[DFT-r2SCAN] tetragonal Ti₃WNi₂ (No. 123): product of resistivity and electron mean free path along the least favourable axis = 15.1 ×10⁻¹⁶ Ω m²
[DFT-r2SCAN] Y2ZrNiCu2Al3 (Amm2): ε″ (interband, 3 eV) = 13, ε″ (interband, 5 eV) = 8.9
[r2SCAN shifted to the HSE06 gap] monoclinic silicon (No. 11): n_∞ = 3.44, electronic part of the relative permittivity (ε_el) = 11.8, RI at 589 nm = 3.98, long-wavelength birefringence = 0.181, double refraction for 589 nm light = 0.354, E_onset (direct absorption, α = 1/μm) = 2.03 eV [experiment: Si (Fd-3m): refractive index 3.5 (mid-infrared); Si (cubic, Fd-3m): electronic permittivity 11.7]
[DFT-r2SCAN] tetragonal Y₂Co₃ZnGe₄ (No. 115): DOS at E_F = 0.49 per eV per atom